Computed values

gas-phase reaction Ru(acac)2(cod) + H2 → RuH(acac)(cod) + Hacac, acac: acetylacetonato, cod: 1,5-cyclooctadiene by transition-state theory on r2SCAN-D4//ωB97M-V (remark: not checked against measurements; oxidative addition wasn't searched) -> log10 of the rate per molecule in s⁻¹ under 100 Pa of the co-reactant (200 °C) -5.8, log10 of the rate per molecule in s⁻¹ under 100 Pa of the co-reactant (300 °C) -4.1, log10 of the rate per molecule in s⁻¹ under 100 Pa of the co-reactant (400 °C) -2.9
the gas-phase reaction Ti(OiPr)4 + HF → TiF(OiPr)3 + iPrOH by transition-state theory on ωB97M(2)//PBE0-D3(BJ) (remark: not checked against measurements; the reactants first form a complex; the barrier from the reactants' complex may be much higher) -> log10 of the rate per molecule in s⁻¹ under 100 Pa of the co-reactant (200 °C) 4.7, log10 of the rate per molecule in s⁻¹ under 100 Pa of the co-reactant (300 °C) 4.3, log10 of the rate per molecule in s⁻¹ under 100 Pa of the co-reactant (400 °C) 4.0
gas-phase reaction ZnMe2 + H2S → ZnMe(SH) + CH4 by transition-state theory on ωB97M(2)//PBE0-D3(BJ) (remark: not checked against measurements; the barrier from the reactants' complex may be much higher) -> log10 of the rate per molecule in s⁻¹ under 100 Pa of the co-reactant (200 °C) -6.2, log10 of the rate per molecule in s⁻¹ under 100 Pa of the co-reactant (300 °C) -4.5, log10 of the rate per molecule in s⁻¹ under 100 Pa of the co-reactant (400 °C) -3.3
gas-phase reaction Ir(acac)3 + H2 → IrH(acac)2 + Hacac, acac: acetylacetonato by transition-state theory on ωB97M-V//PBE0-D3(BJ) (remark: not checked against measurements; oxidative addition wasn't searched) -> log10 of the rate per molecule in s⁻¹ under 100 Pa of the co-reactant (200 °C) -13.5, log10 of the rate per molecule in s⁻¹ under 100 Pa of the co-reactant (300 °C) -10.1, log10 of the rate per molecule in s⁻¹ under 100 Pa of the co-reactant (400 °C) -7.8
gas-phase reaction MoCpEt(CO)3 + NH3 → MoEt(NH2)(CO)3 + CpH by transition-state theory on r2SCAN-D4//PBE0-D3(BJ) (remark: not checked against measurements; the saddle lies below the separated products; the barrier from the reactants' complex may be much higher) -> log10 of the rate per molecule in s⁻¹ under 100 Pa of the co-reactant (200 °C) -15.6, log10 of the rate per molecule in s⁻¹ under 100 Pa of the co-reactant (300 °C) -12.4, log10 of the rate per molecule in s⁻¹ under 100 Pa of the co-reactant (400 °C) -10.2
the gas-phase reaction TaH5 + H2O → TaH4(OH) + H2 by transition-state theory on PBE0-D3(BJ) (remark: not checked against measurements; the reactants first form a complex; the barrier from the reactants' complex may be much higher; at the collision or kT/h limit) -> log10 of the rate per molecule in s⁻¹ under 100 Pa of the co-reactant (200 °C) 7.0, log10 of the rate per molecule in s⁻¹ under 100 Pa of the co-reactant (300 °C) 6.9
gas-phase reaction Hf(OiPr)4 + NH3 → Hf(NH2)(OiPr)3 + iPrOH by transition-state theory on ωB97M-V//PBE0-D3(BJ) (remark: not checked against measurements; the saddle lies below the separated products; the barrier from the reactants' complex may be much higher) -> log10 of the rate per molecule in s⁻¹ under 100 Pa of the co-reactant (200 °C) -3.5, log10 of the rate per molecule in s⁻¹ under 100 Pa of the co-reactant (300 °C) -2.7, log10 of the rate per molecule in s⁻¹ under 100 Pa of the co-reactant (400 °C) -2.2
gas-phase reaction SiH3(NiPr2) + HF → SiH2F(NiPr2) + H2 by transition-state theory on ωB97M(2)//PBE0-D3(BJ) (remark: not checked against measurements; the barrier from the reactants' complex may be much higher) -> log10 of the rate per molecule in s⁻¹ under 100 Pa of the co-reactant (200 °C) -9.6, log10 of the rate per molecule in s⁻¹ under 100 Pa of the co-reactant (300 °C) -7.6, log10 of the rate per molecule in s⁻¹ under 100 Pa of the co-reactant (400 °C) -6.1